Within r²SCAN, double perovskite barium indium niobate is found to have an electron effective mass for density of states calculations of 6.27 m_e, a DOS effective mass m$_d$* for holes of 7.11 m_e, a minimum interband spacing to the next-higher band over near-edge electron states of 0.15 eV, an electron effective mass in the lightest direction of 2.50 m_e, an electron effective mass in the heaviest direction of 2.50 m_e and an energy separation between the CBM and the opposite-spin conduction band edge of 0.00 eV.

The (10-17) surface of CaSn4Te5 (R-3m) was studied in r2SCAN+rVV10, where its surface energy σ equals 0.38 J/m2.

Rb2AgNbSe4 (Fddd) was studied in r2SCAN+rVV10, where its ΔH$_f$ equals -1.08 eV atom⁻¹.

Within r²SCAN, the (312) TiRh$_4$ surface (I4/m) is found to have a surface energy σ of 2.51 J/m2.

Within r2SCAN+rVV10, the (100) HgInAlSe$_4$ surface (I-4) is found to have a surface energy σ of 0.53 J/m2.

Sc$_2$Rh$_3$In (P-3m1) was studied in r²SCAN, where its density ρ equals 8.66 g/cm³, its energy above the lowest-energy combination of other phases equals 8 meV atom⁻¹, its E$_{coh}$ per atom equals 5.42 eV atom⁻¹ and its DOS at E$_F$ equals 0.19 per eV per atom.

CsNaSe (P4/nmm) was studied in HSE06, where its calculated minimum direct band gap equals 3.10 eV.

BaPtGe$_3$ (I4mm) was studied in r²SCAN, where its density ρ equals 8.43 g/cm³, its energy above the lowest-energy combination of other phases equals -61 meV atom⁻¹, its E$_{coh}$ per atom equals 4.54 eV atom⁻¹ and its DOS at E$_F$ equals 0.31 per eV per atom.